HSE06+D3(BJ)//r2SCAN+rVV10 predicts that a 4-atom Zn cluster on monolayer 1T-PtSe2 (lowest form found, unreacted with the surface) (remark: the same calculation in r2SCAN+rVV10 missed its lab check; the flat form isn't level) has a binding energy per atom against isolated adatoms (positive if bound) of 0.26 eV, a binding energy per atom against free atoms (positive if bound) of 0.59 eV and an energy to split into adsorbed clusters of 2 and 2 atoms of 0.54 eV.
rev-vdW-DF2 predicts that 2-atom iron cluster on the (111) surface of silicon, each top Si atom capped by one H (most stable structure found, including reactions with the surface) (remark: the same calculation in r2SCAN+rVV10 missed its lab check; an atom lies within the surface; the lowest form lies wholly beneath the top layer; it reacts with the surface, and a lower structure may well be missing) has a binding energy per atom against isolated adatoms (positive if bound) of 0.10 eV, an energy per atom relative to the bulk metal of 1.60 eV and a binding energy per atom against free atoms (positive if bound) of 3.43 eV.